Calculated properties

Q: What does r²SCAN give for the C_i-H_i defect pair in RuAl (Pm-3m) (CsCl-type structure, 108-site supercell, separation 2.37 Å, 2 shared host neighbours, C with 2 Al and 4 Ru neighbours, H with 2 Ru and 2 Al neighbours)?
A: The change in relaxation volume upon pair formation is 0.0 Å³, the maximum displacement d<sub>max</sub> of the host atoms is 0.45 Å, the Bader charge on C is -1.51 e, the nearest C–Al separation is 1.93 Å, the Bader charge on H is -0.45 e and the nearest H–Ru separation is 1.64 Å.

Task: estimate the r²SCAN result for the Ni-C pair (Ni on Cu's site and interstitial C) in Cu (Fm-3m) (108-site supercell, 1.78 Å apart, sharing 4 host neighbours, C beside 5 Cu).
Answer: change in relaxation volume upon pair formation -0.2 Å³, maximum displacement d<sub>max</sub> of the host atoms 0.13 Å, Bader charge on Ni 0.10 e, nearest Ni–Cu separation 2.48 Å, distance of the nickel atom from its nominal lattice position 0.09 Å and Bader charge on C -0.90 e

Task: estimate the r²SCAN result for the Cu_Ru-N_i pair in Ru (P6<sub>3</sub>/mmc) (96-site cell, d<sub>pair</sub> = 3.32 Å, 3 host neighbors in common, CN(N–Ru) = 6).
Answer: change in relaxation volume upon pair formation -0.2 Å³, maximum displacement d<sub>max</sub> of the host atoms 0.13 Å, Bader charge on Cu 0.06 e, nearest Cu–Ru separation 2.63 Å, distance of the copper atom from its nominal lattice position 0.04 Å and Bader charge on N -1.09 e

Task: estimate the r²SCAN result for the W-F complex (substitutional W and off-center substitutional F on two Mo sites) in Mo (Im-3m) (separated by 2.35 Å, their lattice sites by 2.73 Å, 1 host atom adjacent to both, 4 Mo around F, 108-site supercell).
Answer: change in relaxation volume upon pair formation -0.1 Å³, maximum displacement d<sub>max</sub> of the host atoms 0.07 Å, Bader charge on W -0.03 e, nearest W–Mo separation 2.66 Å, distance of the tungsten atom from its nominal lattice position 0.07 Å and Bader charge on F -0.80 e